DFT results

Calculations on a Si-for-Sb substitution (Si_{Sb}) (site 2 of 2) in Al₂As₃Ga₂Sb (Cm, monoclinic) (1 in 6) with DFT-r2SCAN (remark: doubtful) yield a calculated largest gap near EF of 0.223 eV.
Calculations on La4AsPTe2 (Pmm2) with HSE03 yield an electronic DOS in a window of about ±0.4 eV centered on the Fermi energy of 0.329 states/eV per atom, a shear modulus (VRH average) of 36.04 GPa, an E_VRH of 91.01 GPa, a maximum zone-centre phonon frequency ω_max of the modelled cell of 252.9 cm^-1, a mixing energy relative to La₂AsTe and La₂PTe in the Pmmn structure of 1.809 meV per atom and a Poisson's ratio (Voigt–Reuss–Hill average) of 0.263.
Calculations on Sn substituting for Sb (10-fold site) in Ni5Sb2 (P-1) (1 in 8) with DFT-PBEsol yield an electronic DOS in a window of about ±0.4 eV centered on the Fermi energy of 0.750 states/eV per atom.
With r2SCAN+SOC, we obtain for a Hg-for-Ag substitution (Hg_{Ag}) in AgPtSr₄ (P4/mmm, tetragonal) (1 in 4) an electronic DOS in a window of about ±0.4 eV centered on the Fermi energy of 0.702 states/eV per atom.
With DFT-PBEsol, we obtain for a Si-for-Ge substitution (Si_{Ge}) in Br₅ClCs₂Ge (I4mm, tetragonal) (1 in 4) a substitution energy E_sub of -0.94 eV.
With DFT-PBEsol, we obtain for an In₃Ti₄(101̄0) slab (P6₃/m, hexagonal) (13.8 Å film) an E_vac − EF of 3.73 eV.
With DFT-HSE06, we obtain for a Fe₃Hf₂Sn(101̄0) slab (P6₃/mmc, hexagonal) (8.8 Å film) (remark: doubtful) an E_vac − EF of 3.93 eV.
Calculations on a neutral Te vacancy defect (Vac_{Te}) (site 3 of 3) in Ba₂GaTe₄ (P2₁/m, monoclinic) (28-atom cell) with DFT-r2SCAN yield an average outward breathing displacement of the defect's nearest neighbours of 0.330 Å and a largest displacement of a host atom of 0.605 Å.
With DFT-r2SCAN, we obtain for a neutral Cu interstitial (Cuᵢ) in O₅PbSr₄ (I4, tetragonal) (30-atom cell) a total spin magnetic moment of the cell of 1 μ_B and a highest spin moment of any atom of 0.114 μ_B.
With DFT-PBEsol, we obtain for an AgTe₈V₄(001) slab (F4̄3m, cubic) (16.3 Å film) a net spin moment of 0.47 μB per atom.
Calculations on a Co₂Ni₃Pt(010) slab (Amm2, orthorhombic) (6.4 Å film) with EAM (force field) yield a surface energy σ of 2.38 J/m2.
With DFT-HSE06, we obtain for a P-for-Se substitution (P_{Se}) (6-fold site) in K₂PbSe₄Zr (P2/m, monoclinic) (1 in 16) a calculated largest gap near EF of 1.028 eV and a calculated gap between the highest occupied and lowest unoccupied levels of 0.000 eV.